Calculated properties

Formula, Symmetry, Method, Magnetic moment [μB/atom]
Heusler SnPd2Y, -, GGA-PBE, 0.0
tetragonal MnCsAs, P4/nmm, GGA-PBE, 0.0